Calculations on a surface Hf atom (bonded to 5 O, and to C of the adsorbate; 0.8 Å below the adsorbate-free surface's top heavy atom) beside intact adsorbed AlMe3 on bare monoclinic HfO2(001) (coverage 0.95 per nm²) with PBEsol ΔSCF on r²SCAN+rVV10 geometries (remark: its lab check passed, but had no case like this; the surface is metastable, as it has a lower form; its calibration, in a metal, may not carry over; at best metastable, as a reacted form is lower; less sure for a transition metal in a compound) yield a core-level Hf 4f7/2 binding energy (from the vacuum level of the adsorbate-free surface, calibrated to one measured line) of 21.86 eV. With HSE06 ΔSCF on r²SCAN+rVV10 geometries, we obtain for a Hf atom (in C7H12HfNO; bonded to O, N and 5 C, and to 3 O of the surface) of the adsorbed product of the step O-Hf(C5H5)(NMe2)2* + H2O → O-Hf(C5H5)(NMe2)(OH)* + HNMe2 (earlier: HfCp(NMe2)3 binds at O-H and loses NMe2 as HNMe2) on hydroxylated m-ZrO₂(001) slab with 7.5 bridge-bonded OH per nm² of surface (surface coverage 0.93 nm⁻²) (remark: its lab check passed, but had no case like this; its calibration, in a metal, may not carry over; the product may have lower forms; less sure for a transition metal in a compound) a core-level Hf 4f7/2 binding energy (from the vacuum level of the adsorbate-free surface, calibrated to one measured line) of 21.43 eV. With r²SCAN ΔSCF on r²SCAN+rVV10 geometries, we obtain for a Hf atom (bonded to 4 Cl, and to 2 O of the surface) of intact adsorbed HfCl4 on Ge(100)-(2×1) with every dimer capped by one OH and one H, the OH groups aligned on one side of the row (surface coverage 0.78 nm⁻²) (remark: its lab check passed, but had no case like this; its calibration, in a metal, may not carry over; at best metastable, as a reacted form is lower; less sure, as electrons probably drifted into a level that the hole pulls down; less sure for a transition metal in a compound) a core-level Hf 4f7/2 binding energy (from the vacuum level of the adsorbate-free surface, calibrated to one measured line) of 21.59 eV. Calculations on a Hf atom (in C6H18HfN3; bonded to 3 N, and to As of the surface) of the adsorbed product of the step Hf(NMe2)4 → Hf(NMe2)3* + NMe2* on bare InAs(110) (coverage 0.64 per nm²) with PBEsol ΔSCF on r²SCAN+rVV10 geometries (remark: its lab check passed, but had no case like this; its calibration, in a metal, may not carry over; the product may have lower forms; less sure for a transition metal in a compound) yield a core-level Hf 4f7/2 binding energy (from the vacuum level of the adsorbate-free surface, calibrated to one measured line) of 19.88 eV. With r²SCAN ΔSCF on r²SCAN+rVV10 geometries, we obtain for a Hf atom (bonded to 4 I, and to N of the surface) of intact adsorbed HfI4 on structurally distorted (100)-oriented cubic TaN with a bare surface (surface coverage 0.65 nm⁻²) (remark: its lab check passed, but had no case like this; the thin slab distorts; the surface is metastable, as it has a lower form; the slab is probably too thin, so it may be 0.4 eV off; its calibration, in a metal, may not carry over; less sure for a transition metal in a compound) a core-level Hf 4f7/2 binding energy (from the Fermi level, calibrated to one measured line) of 15.43 eV. With r²SCAN ΔSCF on r²SCAN+rVV10 geometries, we obtain for a Hf atom (in C4H13HfO4; bonded to 4 O, and to 2 O of the surface) of reacted Hf(OMe)4 (turned into C4H13HfO4 (with H from the slab, on O)) on amorphous SiO2 with 2.1 OSiMe3 and 2.1 OH per nm² (coverage 0.69 per nm²) (remark: its lab check passed, but had no case like this; one small patch, and a learned potential made the glass; the surface is metastable, as it has a lower form; its calibration, in a metal, may not carry over; other products may be lower; less sure for a transition metal in a compound) a core-level Hf 4f7/2 binding energy (from the vacuum level of the adsorbate-free surface, calibrated to one measured line) of 20.79 eV. With r²SCAN ΔSCF on r²SCAN+rVV10 geometries, we obtain for a Hf atom (bonded to 4 Cl, and to 2 O of the surface) of intact adsorbed HfCl4 on hydroxylated (0001) surface of α-Al₂O₃ with OH coverages of 5.1 nm⁻² (terminal) and 5.1 nm⁻² (bridging) (surface coverage 0.73 nm⁻²) (remark: its lab check passed, but had no case like this; its calibration, in a metal, may not carry over; a bond of the surface opens; less sure for a transition metal in a compound) a core-level Hf 4f7/2 binding energy (from the vacuum level of the adsorbate-free surface, calibrated to one measured line) of 23.62 eV.